formula & space group & method & formation energy [eV/atom] \\
\hline
RuOsS4 & P21/c, No. 14 & r²SCAN+rVV10 & -0.64 \\
OsSi2P4 & P21, No. 4 & r2SCAN meta-GGA & -0.37 \\